DFT results

crystal  space group  theory  result
NbYSi  I4/mmm  r2SCAN  plasma frequency 3.49 eV; rms Fermi velocity 3.88 ×10⁵ m/s; resistivity times mean free path 17.1 ×10⁻¹⁶ Ω m²; lowest plasma frequency 2.10 eV; highest plasma frequency 4.01 eV; resistivity times mean free path along best axis 13.5 ×10⁻¹⁶ Ω m²
Y2LaCaSb4  P2/m  r2SCAN+rVV10  field gradient Vzz (Ca) -0.09 ×10²¹ V/m²; field gradient's asymmetry (Ca) 0.43; quadrupole coupling size (Ca) 0.085 MHz; highest NQR line (Ca) 0.018 MHz; field gradient Vzz (La) 0.65 ×10²¹ V/m²; field gradient's asymmetry (La) 0.06